{"compound": "the third transition state in the aqueous cleavage of the Si-N bond of Si(NH2)2F-NH2 (a cluster model of silicon nitride) by F⁻", "system": "3 further explicit waters, etchant at 1 mol/L, associative path; at this point: Si-F forms", "method": "ωB97M-V/SMD//B3LYP-D4", "bond order (Wiberg) of the Si–N linkage to the departing fragment": 0.40, "IAO atomic charge at the Si centre [e]": 1.80, "IAO charge on the leaving N [e]": -0.76, "bond order (Wiberg) of the nascent Si–F bond": 0.19}
{"compound": "gas-phase ion-pair formation e⁻ + ZrCpMe3 → ZrCpMe2⁺ + CH3⁻ + e⁻", "method": "PBE0-D3(BJ)//ωB97X-D3(BJ)", "remark": "not checked against measurements", "thermochemical threshold Eth(0 K) [eV]": 8.92}